Calculated properties

Cd3(AsO4)2 [P21/c], (10-1) surface | r2SCAN+rVV10 | surface energy: 0.80 J/m²
Rb2Zn3S4 [Ibam] | the study of doping limits (r2SCAN+rVV10, against HSE06's band edges) | n-type doping limit below the conduction-band bottom: 0.84 eV | p-type doping limit above the valence-band top: 0.51 eV
monoclinic Ag2BeSiSe4 [Pc, monoclinic] | DFT-r2SCAN | net moment: 0.00 μB per atom
triclinic La7Nb24VO72 [P1, triclinic] | DFT-r2SCAN | energy of formation: -3.07 eV per atom
orthorhombic HfRhSi [Pnma, orthorhombic], (001) face | DFT-r2SCAN | work function: 4.40 eV
RbAlO2 [Fd-3m] | DD-r2SCANH with spin-orbit coupling | calculated band gap: 7.44 eV
Ag16BiGa7Al8Se32 [I-4], wavelength: 800, thickness: 1000, diameter: 30, bias: 2, gap: own, bands: semilocal | a photodiode's simulation (drift-diffusion, with HSEsol's gap and AMSET on r2SCAN's bands) | quantum efficiency at 800 nm: 0.00 % | bandwidth-efficiency product: 0.00 GHz
monoclinic YSb15O24 [Pm, monoclinic] | G₀W₀@r2SCAN (with r2SCAN's spin-orbit coupling added) | calculated least direct gap by G0W0 with spin-orbit coupling: 4.14 eV | calculated excess of the least direct gap over the band gap by G0W0 with spin-orbit coupling: 0.14 eV
trigonal Ca7Ru16VO48 [P-31m, trigonal] | DFT-r2SCAN (remark: the magnetic order is undecided) | largest atomic moment: 1.70 μB | magnetisation: 0.04 T
hexagonal ordered Hf0.5Zr0.5 [P-6m2, hexagonal], (10-13) face | DFT (LDA) | surface energy: 2.06 J/m²
tetragonal BaAg2GeS4 [I-42m, tetragonal] | DFT-r2SCAN | net moment: 0.00 μB per atom
tetragonal Pr2HoSi2 [P4/mbm, tetragonal] | DFT-r2SCAN | volume: 25.9 Å³ per atom